Within DFT (r2SCAN), Zr5Sb3O (P63/mcm) is found to have a fully quasi-harmonic mean linear thermal expansivity at room temperature computed with r2SCAN of 12.4 ×10⁻⁶ K⁻¹ and a degree of cancellation of the positive thermal expansivity contribution by negative-γ phonon modes at room temperature (r2SCAN meta-GGA) of 0.00 %.
Within r2SCAN+rVV10, BiRuSe (P21/c, monoclinic) is found to have a fully quasi-harmonic mean linear thermal expansivity at room temperature computed with r2SCAN of 7.8 ×10⁻⁶ K⁻¹ and a degree of cancellation of the positive thermal expansivity contribution by negative-γ phonon modes at room temperature (r2SCAN meta-GGA) of 0.00 %.